HSE06 run on trimanganese silicide (space group Pm-3n, no. 223) (remark: doubtful) finished: bulk modulus = 66 GPa
MACE-MPA-0 (machine-learned potential) run on TiMo3C2N2 (space group P-3m1, no. 164) finished: bulk modulus = 337 GPa
PBEsol run on titanium niobium aluminum carbide (Ti5NbAl2C4) (space group P3m1, no. 156) finished: bulk modulus = 174 GPa
PBEsol run on ordered Sn0.3Si0.7 (space group Imm2, no. 44) finished: bulk modulus = 73 GPa
PBEsol run on YTiIr2 intermetallic (space group P4/mmm, no. 123) finished: bulk modulus = 182 GPa
PBEsol run on WTiSi4 (space group P4/nmm) finished: bulk modulus = 186 GPa
PBEsol run on Y4PAsBi2 (space group P2/m, no. 10) finished: bulk modulus = 72 GPa
PBEsol run on Rb3NaLiI5 (space group Imm2) finished: bulk modulus = 14 GPa
PBEsol run on SiGe (space group P-3m1) finished: bulk modulus = 81 GPa
MACE-MPA-0 (machine-learned potential) run on Ni2AuSn intermetallic (space group Fm-3m, no. 225) finished: bulk modulus = 157 GPa
PBEsol run on iron aluminum germanide (Fe2AlGe) (space group P4/mmm, no. 123) finished: bulk modulus = 213 GPa
PBEsol run on Mg2Al3GaO8 (space group Cm) finished: bulk modulus = 202 GPa
PBEsol run on Mg6RhAg intermetallic (space group I4/mmm, no. 139) finished: bulk modulus = 54 GPa
MACE-MPA-0 (machine-learned potential) run on LuOH (space group R-3m, no. 166) finished: bulk modulus = 113 GPa
PET-MAD-S 1.6 (machine-learned potential) run on barium calcium arsenide (Ba3Ca2As4) (space group C2/m, no. 12) finished: bulk modulus = 34 GPa
PBEsol run on AgNi intermetallic (space group Pm-3m, no. 221) finished: bulk modulus = 159 GPa
BLYP run on ScPdCuSn intermetallic (space group F-43m, no. 216) finished: bulk modulus = 93 GPa
PBEsol run on lead tin telluride (PbSn4Te5) (space group R-3m, no. 166) finished: bulk modulus = 46 GPa
PBEsol run on BaHgGa2Al intermetallic (space group I-4m2, no. 119) finished: bulk modulus = 56 GPa
HSE06 run on Sr2YLaIr intermetallic (space group P4/mmm, no. 123) finished: bulk modulus = 36 GPa
GAM run on Hg4ZnSe2Te3 (space group R3m, no. 160) finished: bulk modulus = 30 GPa
PBEsol run on CsAlH2 (space group Cmcm) finished: bulk modulus = 17 GPa
PBEsol run on Cu2AgZn (space group P4/mmm) finished: bulk modulus = 137 GPa
PBEsol run on Rb3K3TeS2Se3 (space group R3, no. 146) finished: bulk modulus = 16 GPa